Mg3PbSe4 in Pm-3m, no. 221 by PBE (remark: doubtful: it includes the strain energy of another functional's geometry) → formation energy referenced to the Fm-3m phases of PbSe and MgSe 113.4 meV per atom